* Hf4NbC2N3 (I4mm), neutral Nb vacancy, 50-atom cell: hybrid DFT (HSE06) near-Fermi-level density of states (DOS, window half-width ≈ 0.4 eV) 0.199 states/eV per atom
* intermetallic Nb3Au2 (I4/mmm), Li on the Au site (Li_Au), on 1 of 10 sublattice sites: DFT (PBEsol) substitutional energy 0.5 eV
* MnSbS2Br (C2/m), Cr on the Mn site (Cr_Mn) (next to 4 Br and 2 S), Cr doping level: 16.7%: revTPSS net magnetic moment of the simulation cell (spin only) 29 Bohr magnetons, maximum spin magnetic moment on a single atom 4.430 Bohr magnetons
* ScPt2Zn3 (P6/mmm), neutral Zn vacancy, 36-atom cell, from the pure elements: MACE-MPA-0 (machine-learned potential) defect formation enthalpy ΔHf 1.0 eV
* ordered Ti5Ge1.5Si1.5 (Amm2), neutral Si monovacancy (V_Si) (site 2 of 2), 32 atoms/cell: r2SCAN+SOC near-Fermi-level density of states (DOS, window half-width ≈ 0.4 eV) 0.773 states/eV per atom
* Sn2Si5Ge7 (P1): GW (G₀W₀@r2SCAN) theoretical largest Eg near the Fermi energy 0.837 eV, theoretical gap between the highest occupied and lowest unoccupied levels 0.837 eV
* Mo5Si3 (C2/c), Hf substituting for Mo (15-fold site), 1 in 20: DFT (PBEsol) near-Fermi-level density of states (DOS, window half-width ≈ 0.4 eV) 0.603 states/eV per atom
* lanthanum platinum gallium silicide La2Pt3GaSi4 (P-4m2), neutral Si monovacancy (V_Si) (site 1 of 3), 30 atoms/cell: DFT (PBEsol) near-Fermi-level density of states (DOS, window half-width ≈ 0.4 eV) 0.391 states/eV per atom
* CaTi2O4-type MgAl2O4, Au on the Al site (Au_Al), on 1 of 12 sublattice sites: DFT (r2SCAN) substitutional energy 10.6 eV
* Cu2ZnTiS4 (Pmn21): hybrid DFT (HSE06) unit-cell parameter a 7.569 Å, lattice parameter b 6.515 Å, c-axis length 6.235 Å, calculated density 3.981 g cm⁻³, average nearest-neighbour interatomic distance 2.292 Å, mean interatomic distance between titanium and its 4 nearest neighbouring atoms 2.275 Å
* Mo4InGeC2 (11-20) surface (P-6m2), 6.2 Å thick film: hybrid DFT (HSE06) workfunction 4.1 eV
* Ba2Cu2PSb (Amm2): DFT (PBEsol) near-Fermi-level density of states (DOS, window half-width ≈ 0.4 eV) 0.298 states/eV per atom
* calcium aluminum oxide CaAl2O4 (P21/m), K on the Ca site (K_Ca), on 1 of 4 sublattice sites: DFT (r2SCAN) (remark: doubtful: the moment doesn't fit the electron count, so bands are partly filled on this k-mesh) net magnetic moment of the simulation cell (spin only) 0.875 Bohr magnetons, maximum spin magnetic moment on a single atom 0.101 Bohr magnetons
* niobium fluoride Nb2F5 (Im-3m), neutral Nb self-interstitial (Nb_i), 42-atom simulation cell, Nb-rich chemical potentials: hybrid DFT (HSE06) (remark: doubtful: it includes the strain energy of another functional's geometry) defect formation enthalpy ΔHf 2.6 eV
* intermetallic Ti4NbGa3 (100) surface (I4/mmm), 4.4 Å thick film: DFT (PBEsol) theoretical band gap 0.0 eV
* ordered Ga0.5Al0.5Sb (C222), Se on the Sb site (Se_Sb), on 1 of 16 sublattice sites: r2SCAN+D3(BJ)-ATM (remark: doubtful: the cells may differ in a second way, such as a distortion that only some of them made, so their differences needn't come from the stated change) substitutional energy -0.7 eV